We ran Boltzmann equation in PET-MAD, on a structure that the potential relaxed and DFT didn't on CuBS<sub>2</sub> in #122 (temperature: 300) and found that its relative coherence contribution to the lattice thermal conductivity at 300 K (BTE, machine-learned potential) is 2.45 %, its 4-phonon scattering normalised by total scattering for heat-transporting modes at 300 K (phonon Boltzmann equation, MLFF) is 11.0 %, its cutoff MFP giving half of the total lattice thermal conductivity at 300 K by the BTE with a machine-learned force field is 163.3 nm, its a-axis lattice thermal conductivity at 300 K (BTE, machine-learned potential) is 9.74 W/m·K, its b-axis lattice thermal conductivity at 300 K (machine-learned interatomic potential, phonon BTE) is 9.74 W/m·K and its κ<sub>ph</sub> ∥ c (300 K, BTE, ML potential) is 11.47 W/m·K.